Computed values

compound & system & theory & remark & EB(Al 2p3/2) (adsorbate-free surface E_vac = 0, calibrated to one experimental line) [eV] \\
\hline
bare (0001) surface of α-Al₂O₃ & surface Al atom (bonded to 3 O, and to F of the adsorbate; 0.2 Å above the adsorbate-free surface's top heavy atom) beside intact adsorbed SF6, surface coverage 0.73 nm⁻² & HSE06 ΔSCF on r2SCAN+rVV10 geometries & its lab check passed, but had no case like this; its calibration, in a metal, may not carry over & 79.01 \\